Computed values

As measured, undoped SiO2 (amorphous, fused silica) has a band gap of 9.0 eV (298 K). At the MS-PBEl level, S substituting for O (site 1 of 3) in keatite (SiO2) [P43212] (1 in 24) shows a theoretical maximum bandgap in the neighbourhood of the Fermi energy of 5.427 eV and a theoretical HOMO-LUMO energy gap ΔE$_{HL}$ of 5.427 eV.
At the DFT-PBEsol level, Heusler InAu$_2$Gd(1 1 0) (film 9.8 angstroms in thickness) shows an average nearest-neighbor distance of 2.961 Å, a geometric slab thickness excluding atomic radii of 7.464 Å and a minimum interatomic distance of 2.952 Å.
According to DFT-PBEsol, PdIr$_2$Y$_3$ [Cmmm] has a K$_0$ of 128 GPa.
According to HISS, the (010) surface of Pb3S2Te [C2/c] (13.0 Å film) has a valence band maximum below the vacuum level of 5.2 eV.
At the DFT-PBEsol level, AlMo [P4/nmm] shows a density of states within about 0.4 eV of the Fermi energy of 0.532 states/eV per atom, a Hill shear modulus of 106.3 GPa, a VRH-averaged elastic modulus E of 265.4 GPa, a C$_{11}$ of 304.9 GPa, a C$_{12}$ of 90.20 GPa and a C$_{13}$ of 132.1 GPa.
According to DFT-r2SCAN, SnZnPdIr [I$\bar{4}$m2] has a density of states within about 0.2 eV of the Fermi energy of 0.315 states/eV per atom and a mean Fermi velocity ⟨v$_F$⟩ of 7.679 10⁵ m/s.
According to DFT-HSE06, BaAgGa3 [I4mm] has a density of states within about 0.4 eV of the Fermi energy of 0.370 states/eV per atom.
At the DFT-PBEsol level, ZnSrOTe(11$\bar{2}$0) [P6$_3$mc] (film 10.4 angstroms in thickness) shows a surface energy σ of 0.5 J/m^2.
At the MACE-MPA-0 (machine-learned potential) level, AlCoRh$_2$ [P3m1] shows an average volume per atom of 13 Å³/atom.
According to r²SCAN+rVV10, NiTiBaAs$_2$(1 0 0) [I$\bar{4}$m2] (film 12.0 angstroms in thickness) has a highest spin moment of any atom of 0.650 μ_B.
At the DFT-HSE06 level, AlRh$_5$Sc$_2$B$_2$ [P4/mbm] shows a theoretical HOMO-LUMO energy gap ΔE$_{HL}$ of 0.000 eV.
At the DFT-r2SCAN level, Fe$_2$BaH$_6$(10$\bar{1}$1) [P6/mmm] (film 12.3 angstroms in thickness) shows a geometric slab thickness excluding atomic radii of 11.41 Å and a minimum interatomic distance of 1.652 Å.
According to r²SCAN-L, rhodium at the niobium position (Rh$_\text{Nb}$) in NbO [Pm$\bar{3}$m] (16.7% Rh substitution) has a density of states within about 0.4 eV of the Fermi energy of 0.372 states/eV per atom.
According to DFT-r2SCAN, a neutral C interstitial in FeIr2 [C2/c] (48-atom cell) has a largest displacement of a host atom of 0.124 Å.
According to DFT-PBEsol, a (110) surface slab of CuAu$_3$Hf$_2$ (~7 Å thick, outermost Au replaced by Hg) (remark: doubtful: the run may have ended in a false, metastable or unconverged electronic or spin state) has a spin polarisation near the Fermi level of -6.52 % and a highest spin moment of any atom of 0.329 μ_B.
At the DFT-PBEsol level, CoZrGe [Pnma] shows a density of states within about 0.4 eV of the Fermi energy of 0.722 states/eV per atom.